Within hybrid DFT (HSE06), a tin-for-tungsten substitution in 2H-tungsten(IV) selenide (P63/mmc, hexagonal) is found to have a d_min(Sn–Se), q = +1 of 2.63 Å, a displacement of Sn from the lattice site in charge state +1 of 0.10 Å, a d_min(Sn–Se), q = 0 of 2.63 Å, a displacement of Sn from the lattice site in charge state 0 of 0.06 Å, a d_min(Sn–Se), q = -1 of 2.60 Å and a displacement of Sn from the lattice site in charge state -1 of 0.17 Å.